beta-MoGe2 (I4/mmm), Nb substituting for Mo, 1 in 9 | HSE06 | density of states within about 0.4 eV of the Fermi energy: 0.184 states/eV per atom
Ca2RhNiGe2 (P-4m2), Pt_Rh defect, 1 in every 4 substituted | HSE06 | density of states within about 0.4 eV of the Fermi energy: 0.605 states/eV per atom
BaSrPBr (R3m) | r2SCAN (remark: doubtful) | harmonic mean of the directional hole effective masses: 1.759 m_0
BaRuCoO5(0 1 0) slab (C2/c), 9.3 Å thin film | r2SCAN (remark: doubtful) | workfunction: 4.23 eV
Sc8SiAs3Te4 (R-3m), neutral As vacancy, 32-atom cell, from the pure elements | r2SCAN+SOC (remark: doubtful: it includes the strain energy of another functional's geometry) | formation energy: 4.34 eV
CrMnNi4 (Amm2) | MACE-MPA-0 (machine-learned potential) | bulk modulus B: 143 GPa
VNbO4 (P2/c) | MACE-MPA-0 (machine-learned potential) | volume per atom: 11.5 Å³/atom
Ba2AuIn4Ge3 (C222) | PBEsol | density of states within about 0.4 eV of the Fermi energy: 0.394 states/eV per atom